First-principles data

DFT-HSE06 gives a neutral zirconium vacancy (V<sub>Zr</sub>) (15-fold site) in zirconium zinc nitride Zr<sub>3</sub>ZnN [Cmcm, no. 63] (30-atom supercell) a density of states within about 0.4 eV of the Fermi energy of 0.482 states/eV per atom.
HSE12s predicts that the silver copper titanium sulfide AgCu<sub>2</sub>TiS<sub>4</sub> [I-42m, no. 121] has a density of states within about 0.4 eV of the Fermi energy of 0.556 states/eV per atom.
DFT-r2SCAN predicts that the copper indium gallium telluride CuInGaTe<sub>4</sub> [P222, no. 16] has a density of states within about 0.4 eV of the Fermi energy of 0.533 states/eV per atom and a mixing enthalpy with respect to P-42m CuGa<sub>2</sub>Te<sub>4</sub> and P-42m CuIn<sub>2</sub>Te<sub>4</sub> of 5.082 meV per atom.
DFT-PBEsol predicts that a neutral Nb vacancy (next to 10 Nb and 4 Ti) in TiNb2Mo3 [Cmm2] (24-atom cell) has a density of states within about 0.4 eV of the Fermi energy of 0.924 states/eV per atom.
DFT-PBEsol predicts that Ga substituting for In in La4InTe3 [I4/mmm] (1 in 4) has a density of states within about 0.4 eV of the Fermi energy of 0.518 states/eV per atom.
DFT-PBEsol gives intermetallic Mg<sub>3</sub>RuRh<sub>2</sub>Sn<sub>3</sub> [P-62m, no. 189] a density of states within about 0.4 eV of the Fermi energy of 0.482 states/eV per atom.
optB88-vdW predicts that a lutetium dopant on a zirconium site (Lu<sub>Zr</sub>) (site 2 of 2) in zirconium niobium tungsten carbide Zr<sub>2</sub>Nb<sub>2</sub>WC<sub>5</sub> [Cm, no. 8] (1 in every 6 substituted) has a density of states within about 0.4 eV of the Fermi energy of 0.317 states/eV per atom.
DFT (LDA) gives a gallium dopant on a boron site (Ga<sub>B</sub>) in titanium tantalum boride Ti<sub>2</sub>TaB<sub>6</sub> [P6/mmm, no. 191] (1 in every 18 substituted) a density of states within about 0.4 eV of the Fermi energy of 0.239 states/eV per atom.
SOGGA11 gives intermetallic Pt<sub>5</sub>Ag<sub>7</sub> [Pm, no. 6] a density of states within about 0.4 eV of the Fermi energy of 0.479 states/eV per atom.
DFT-PBEsol gives a zirconium dopant on a titanium site (Zr<sub>Ti</sub>) in intermetallic ScTi<sub>2</sub>Al<sub>4</sub> [I4/mmm, no. 139] (1 in every 8 substituted) a density of states within about 0.4 eV of the Fermi energy of 0.899 states/eV per atom.
DFT-r2SCAN predicts that a neutral Rh vacancy (site 4 of 5) in VFeRh14 [P4/mmm] (32-atom cell) has a density of states within about 0.4 eV of the Fermi energy of 1.156 states/eV per atom, a degree of spin polarisation around E<sub>F</sub> of 1.59 %, a M<sub>tot</sub> per cell of 7.592 μB and a highest spin magnetic moment among all atomic sites of 3.406 μB.
DFT-PBEsol predicts that Sc3ZrO [Pm-3m] has a density of states within about 0.4 eV of the Fermi energy of 1.222 states/eV per atom.
optB88-vdW gives a neutral Nb vacancy (VNb) (site 4 of 4) in MoNb4CN4 [P3m1, trigonal] (simulation box of 40 atoms) a density of states within about 0.4 eV of the Fermi energy of 0.296 states/eV per atom.
HISS predicts that a niobium dopant on an indium site (Nb<sub>In</sub>) in Ti<sub>2</sub>InN MAX phase (1 in every 8 substituted) has a density of states within about 0.4 eV of the Fermi energy of 0.350 states/eV per atom.
DFT-PBEsol predicts that the lanthanum palladium silver phosphide La<sub>2</sub>Pd<sub>3</sub>AgP<sub>4</sub> [P-4m2, no. 115] has a density of states within about 0.4 eV of the Fermi energy of 0.325 states/eV per atom.
SG4 gives intermetallic VCr<sub>2</sub>Mn<sub>3</sub> [P4/mmm, no. 123] a density of states within about 0.4 eV of the Fermi energy of 1.336 states/eV per atom.